Compound, Symmetry, Case, Theory, Remark, Result
"GaN(10-10), with one NH2 on each top Ga and one H on each top N", -, "band of the Hf-N stretch of NH bonded to Ga and Hf (mixed with the Ga-N stretch of NH bonded to Ga and Hf; one mode per cell) at the reacting site after the step N-H* + HfCl4 → N-HfCl3* + HCl, 1.0 nm² cell", rev-vdW-DF2, the product may have lower forms, harmonic normal-mode frequency 767 cm-1
NiSi2, Fm-3m, "interstitial O, most stable site, O next to 2 Si and 1 Ni, O taken from H2O with release of H2", PBEsol on rescaled r²SCAN geometries, not checked against measurements, solution energy without ZPE correction 1.65 eV; solution energy including r2SCAN zero-point energy 1.45 eV